First-principles data

Q: What does HSE06 ΔSCF on r2SCAN+rVV10 geometries give for a surface Zr atom (bonded to 7 O, and to O of the adsorbate; 1.7 Å below the adsorbate-free surface's top heavy atom) beside intact adsorbed Si(nPr)(OMe)3 on hydroxylated (-111) surface of monoclinic ZrO2 with 4.5 bridging OH groups per nm² (surface coverage 0.75 nm⁻²) (remark: its lab check passed, but had no case like this; its calibration, in a metal, may not carry over; a bond of the surface opens; less sure for a transition metal in a compound)?
A: The core-level Zr 3d5/2 binding energy (from the vacuum level of the adsorbate-free surface, calibrated to one measured line) is 186.47 eV.